Calculated properties

| Compound | Symmetry | Method | Formation energy [eV/atom] |
|---|---|---|---|
| LuGaAl2O6 | Cm, no. 8 | PBEsol | -2.87 |